indium monotelluride-II by DFT-PBE -> density of states within about 0.2 eV of the Fermi energy 0.498 states/eV per atom, mean Fermi speed 9.333 10⁵ m/s
ordered Mg0.25Hg0.25Zn0.5Te [P-4m2], vanadium-on-Zn substitution, on 1 of 8 sublattice sites by DFT-PBE -> calculated largest energy gap near the Fermi level 0.208 eV, calculated energy separation between the highest filled and lowest empty states 0.000 eV